Simulation summary

formula	system	theory	remark	trap energy E_T − E_V for the -1/-2 transition, referenced to the Si valence band [eV]
B on Si's site with added H near the SiO₂/Si(001) interface, model 2	depth in Si = 2.8 Å, relative to interface 1	DFT (r2SCAN)	one site in one model; one charge is only metastable; the same calculation in HSE06 missed its lab check	1.30